Calculated properties

formula, space group, system, functional, remark, result, measured
Fe₂O₃ (iron oxide), R3̄c, -, LDA, doubtful: it includes the strain energy of another functional's geometry, E_form -1.61 eV per atom, "formation enthalpy = -821.3 kJ/mol (α, 298 K)"
Ti2ZrRuO8, Immm, -, SevenNet-0 (machine-learned potential), -, B0 202 GPa, -
Ge₃SSeTe, Cm, -, HSE06@PBE, -, calculated smallest direct gap 0.596 eV, -
alpha-quartz SiO₂ (0001), -, 12.7 Å thick film, r2SCAN, -, ionization energy 8.74 eV, SiO2 (amorphous): ionisation energy = 9.4 eV
Ti₂CTe₂, I4/mmm, -, LDA, -, density of states N(E) averaged over approximately EF ± 0.2 eV 0.989 states/eV per atom, -
GeCrTe₃, -, 2D sheet, PBE, -, ionization energy 4.96 eV, -
hcp Cu, P63/mmc, -, PBE, -, lattice parameter a 2.577 Å; c-axis lattice parameter 4.205 Å; density 8.723 g/cc; mean nearest-neighbor separation 2.576 Å; minimum distance between any two atoms 2.576 Å, "Cu (fcc, Fm-3m): density = 8.9 g/cm³"
C40 CrSi2, P6222, "(0001) surface, 10.6 Å film", PBE, doubtful, mean nearest-neighbor separation 2.407 Å; film thickness measured between the outermost atomic centers 8.582 Å; minimum distance between any two atoms 2.340 Å, -
K₆Au₂Si₃Ge₅, Pm, -, r2SCAN, -, excess enthalpy over a mechanical mixture of Pmmn K₃AuGe₄ and Pmmn K₃AuSi₄ 5.301 meV atom⁻¹, -
CaZnF₄ (calcium zinc fluoride), I4₁/a, "(001)-oriented surface, 11.2 Å thick film", LDA, doubtful: it includes the strain energy of another functional's geometry, surface energy per unit area 0.71 J m⁻², -
ordered In₀.₂Ga₀.₈Sb, Cm, "gallium-site mercury (site 3 of 4), 1 out of 12", PBEsol, -, calculated E_gap (HOMO-LUMO) 0.000 eV, -
ZrSnSe₄ (zirconium tin selenide), Imma, -, RPBE, -, calculated band-gap energy 0.00 eV, -
intermetallic PtCu₆ (100), C2/m, 12.9 Å thick film, PBEsol, -, density of states N(E) averaged over approximately EF ± 0.2 eV 0.372 states/eV per atom, -
beta-InSe, P63/mmc, "neutral In-on-Se antisite, 32-atom cell", HSE06, -, calculated E_gap (HOMO-LUMO) 0.000 eV; maximum atom-resolved spin moment 0.186 μB, -
HfTaSe₂Te₂, Pm, -, rev-vdW-DF2, -, density of states N(E) averaged over approximately EF ± 0.2 eV 0.460 states/eV per atom, -
intermetallic Ni₂Cu₃, C2/m, -, PBEsol, -, lattice parameter a 8.280 Å; b 2.489 Å; c-axis lattice parameter 6.106 Å; density 9.339 g/cc; mean nearest-neighbor separation 2.459 Å; angle β between the conventional lattice vectors a and c 119.5 deg, -